SnGeSi2 (I-42d); HSE06; calculated minimum direct energy gap: 1.20 eV
Ba4Nb2WO12 (R-3m); r²SCAN; magnetic moment: 0.00 μ_B/atom
Fe2Be (I4/mcm), (332) surface; r²SCAN; surface energy σ: 2.68 J m⁻²
SrMg2P2 (P-3m1); r2SCAN+rVV10; shear modulus: 46 GPa; Young's modulus: 109 GPa
BaIrIn2 (Cmcm); optB86b-vdW; crystal density: 9.07 g/cm3; energy relative to competing phases: -3 meV/atom; N(EF): 0.46 per eV per atom
mercury ferrite (Fd-3m); r2SCAN+U; Λ50 (r2SCAN+U phonon BTE, 300 K): 7.3 nm; four-phonon scattering fraction for heat-carrying modes at room temperature from the Boltzmann transport equation with r2SCAN+U: 8.8 %; enhancement of lattice thermal conductivity by isotopic purification at room temperature (r2SCAN+U): 0.3 %
NiSb2O4 (P4_2/mbc), (210) surface; r2SCAN+U+rVV10; surface energy σ: 0.71 J m⁻²
ScGaO3 (C2/m); r²SCAN; calculated Kane energy EP of the lowest direct interband transition: 1.77 eV
Sc3SbTe3 (Pm-3m); r2SCAN+rVV10; magnetic moment: 0.00 μ_B/atom
Fe3Ag (Pm-3m); Meep, on r2SCAN; wire-grid polarizer extinction ratio at 365 nm: 25.6 dB; pass-axis transmittance of the wire grid at 365 nm: 67 %
Mg6SeS5 (C2/m); r²SCAN; crystal density: 2.95 g/cm3; energy relative to competing phases: 9 meV/atom; E_coh: 3.93 eV per atom
Y2Ag3 (I4/mmm), (110) surface; r²SCAN; work function: 3.55 eV
V4SiN3 (P6_3/mmc); GGA-PBEsol; incompressibility: 260 GPa
Ti3TaC4 (Pm-3m); r²SCAN; crystal density: 7.43 g/cm3; energy relative to competing phases: 0 meV/atom; E_coh: 7.52 eV per atom; N(EF): 0.21 per eV per atom
Ca2LaRuO6 (P2_1); r²SCAN; incompressibility: 139 GPa
Sc4P3Se (Cmmm); phonons alone in r2SCAN, at 300 K; electron mean free path λ at room temperature (r2SCAN, with any SOC correction): 15.7 nm; phonon-limited electrical resistivity at room temperature (r2SCAN, including any spin-orbit correction): 14.41 μΩ-cm
ZnGaSnSb3 (I-42d); Meep, on r2SCAN+rVV10 with the gap of HSE06; wire-grid polarizer extinction ratio at 193 nm: 13.2 dB; pass-axis transmittance of the wire grid at 193 nm: 31 %
Ag2InBSe4 (P1); r2SCAN+rVV10; magnetic moment: 0.00 μ_B/atom
lead orthoarsenate (P2_1/c); HSE06; E_f: -1.31 eV per atom [measured: formation enthalpy = -1780.2 kJ/mol (298 K)]
MgZnO2 (Pna2_1); r²SCAN; shear modulus: 46 GPa; Young's modulus: 124 GPa
GaAlN2 (P3m1); Boltzmann equation in r2SCAN; proportion of κL due to wave-like phonon tunnelling at room temperature (Boltzmann equation, r2SCAN): 0.03 %; max-to-min anisotropy ratio of the phonon thermal conductivity at room temperature from r²SCAN BTE calculations: 1.61; smallest eigenvalue of the κL tensor at room temperature (r2SCAN-BTE): 132.65 W m-1 K-1; mode-averaged phonon linewidth normalized by frequency at room temperature with the r2SCAN meta-GGA: 0.3 %; average κL at room temperature (BTE, r2SCAN): 186.33 W m-1 K-1
HfTaSe (P4/nmm); vdW-DF-cx; crystal density: 12.61 g/cm3; energy relative to competing phases: 59 meV/atom; N(EF): 0.63 per eV per atom
Dy5SnSe4 (I4/m); r2SCAN+rVV10, Reuss's bound at 300 K; Reuss bulk modulus KR at room temperature (r2SCAN): 78.0 GPa
BaNbS3 (Pm-3m); r²SCAN; crystal density: 4.67 g/cm3; energy relative to competing phases: 59 meV/atom; E_coh: 5.17 eV per atom; N(EF): 0.28 per eV per atom